Calculated properties

| crystal | space group | case | theory | result |
|---|---|---|---|---|
| Cd5S2Se3 | R3m | +1% biaxial strain in the (0001) plane, other dimensions held | r²SCANh | calculated lowest direct band-gap energy E_dir 1.571 eV |
| Ag4AuNi | P4/mmm | on the lattice of Rh4NiAu | HISS | calculated bandgap energy 0.00 eV |